- Al₂Th₃ (P4/mbm, no. 127), neutral interstitial thorium (Thᵢ), 30 atoms/cell: DFT (PBEsol) density of electronic states g(E) within roughly 0.4 eV on either side of the Fermi level 1.052 states/eV per atom